Calculated properties

Formula	Symmetry	Case	Theory	Result
Cr2GaC MAX phase	P63/mmc	As-on-Ga substitution, 1 in every 8 substituted	HSE12s	density of states within about 0.4 eV of the Fermi level 0.306 states/eV per atom; spin polarisation near the Fermi level 1.60 %; net spin moment of the cell 39.92 μB; largest spin moment on one atom 2.629 μB
CaCu4Zn2	I4/mmm	-	PBEsol	formation energy -0.12 eV/atom
Ag2GeSiTe4	Fmm2	Sn substituting for Si, 25% Sn	optPBE-vdW	density of states within about 0.4 eV of the Fermi level 0.285 states/eV per atom
B20 PtAl	-	Au-on-Pt substitution, 1 in every 32 substituted	vdW-DF-cx	density of states within about 0.4 eV of the Fermi level 0.164 states/eV per atom